Calculated properties

DD-PBE0 on HSE06 geometries gives a tantalum dopant on an aluminum site in aluminum nitride (charge 0, spin 1, about C3v symmetry, nucleus: N with 3 Al at 1.86 to 1.89 Å and 1 Ta at 2.04 Å, 2.04 Å from the atom with the most spin, mean of 3 alike) an a_iso(¹⁴N) of -1.32 MHz, an axial part b of the ¹⁴N hyperfine interaction (A∥ = a_iso + 2b) of 1.31 MHz, a ¹⁴N quadrupole coupling constant e²qQ/h of 0.53 MHz and a spin-up minus spin-down electron count in the atom's Voronoi cell of 0.084 electrons.
PBEsol on HSE06 geometries gives an aluminum dopant on a boron site neighboring a boron antisite on the nitrogen site in h-boron nitride (space group P6₃/mmc) (at the measured lattice, charge +1, spin 1/2, about Cs symmetry, nucleus: N with 3 B at 1.45 Å, 3.15 Å from the atom with the most spin, mean of 2 alike) an a_iso(¹⁴N) of 2.35 MHz, an axial part b of the ¹⁴N hyperfine interaction (A∥ = a_iso + 2b) of 1.16 MHz, a ¹⁴N quadrupole coupling constant e²qQ/h of -0.09 MHz and a spin-up minus spin-down electron count in the atom's Voronoi cell of 0.022 electrons.
hybrid DFT (HSE06) gives a lithium dopant on a gallium site neighboring a magnesium dopant on a gallium site in gallium nitride (charge -1, spin 1, about Cs symmetry, nucleus: N with 3 Ga at 1.96 Å and 1 Li at 2.27 Å, 3.55 Å from the atom with the most spin) an a_iso(¹⁴N) of 13.2 MHz, an axial part b of the ¹⁴N hyperfine interaction (A∥ = a_iso + 2b) of 17.9 MHz, a ¹⁴N quadrupole coupling constant e²qQ/h of 4.37 MHz, a quadrupolar asymmetry parameter ηQ of 0.04, a spin-up minus spin-down electron count in the atom's Voronoi cell of 0.772 electrons and a local s-channel spin population (PAW-sphere projection) of 0.019 electrons.
r2SCAN on HSE06 geometries gives Sc on Si's site in beta-Si3N4 (space group P63/m) (charge 0, spin 1/2, about Cs symmetry, nucleus: N with 2 Si at 1.74 Å and 1 Sc at 2.06 Å, with the most spin) (remark: in a test radical the isotropic part was over 25% off the all-electron value) an a_iso(¹⁴N) of 37.5 MHz and an axial part b of the ¹⁴N hyperfine interaction (A∥ = a_iso + 2b) of 30.2 MHz.